With DFT (PBEsol), we obtain for C8H24Cl2AgN4O8 in P-1 (remark: doubtful: it includes the strain energy of another functional's geometry) a heat of formation of -0.19 eV per atom.
With DFT (PBEsol), we obtain for BaRhRuSn<sub>2</sub> in P4/nmm, tetragonal a heat of formation of -0.36 eV per atom.
Calculations on lead nickelate in Pm-3m, cubic with DFT (PBEsol) yield a heat of formation of -0.79 eV per atom.
With DFT (PBEsol), we obtain for BaLaFeTaO<sub>6</sub> in I-4, tetragonal a heat of formation of -2.79 eV per atom.
Calculations on Hg6Se5Te in P-3m1 with DFT (PBEsol) yield a heat of formation of -0.10 eV per atom.
Calculations on Mo4S2Se5Te in P3m1 with DFT (PBEsol) (remark: doubtful: it includes the strain energy of another functional's geometry) yield a heat of formation of -0.70 eV per atom.
Calculations on TaOF<sub>2</sub> in P4/mmm, tetragonal with LAK (remark: doubtful: it includes the strain energy of another functional's geometry) yield a heat of formation of -3.08 eV per atom.
Calculations on Mn2FeInN in P4/mmm, No. 123 with SCAN (remark: doubtful: it relaxed to a cell whose proportions differ from the given one's by over 8%) yield a heat of formation of -0.22 eV per atom.